Compound & System & Functional & Remark & BE(Cu 2p3/2) relative to the Fermi edge with single-line experimental calibration [eV] & Cu 2p3/2 CLS relative to the substrate component [eV] \\
\hline
bare (111)-oriented copper surface & surface Cu atom (bonded to 9 Cu, and to Zn of the adsorbate; level with the adsorbate-free surface's top heavy atom; one of 3 alike) beside reacted ZnEt2 (split into C2H5Zn (on Cu) and C2H5 (on Cu)), coverage 0.67 per nm² & RPBE ΔSCF on r2SCAN+rVV10 geometries & its lab check passed, but had no case like this; other products may be lower & 932.76 & -0.06 \\